Calculated properties

the reaction H2* → 2 H* on Mo(321) precovered with 1.8 PhEt per nm², 1.67 nm² cell, PhEt: ethylbenzene by optB88-vdW//rev-vdW-DF2 (remark: the same calculation in rev-vdW-DF2 missed its lab check on clean surfaces' barriers; the clean surface's cell may differ in width) -> ΔEa,app (covered − clean), with gas-phase reference states 0.10 eV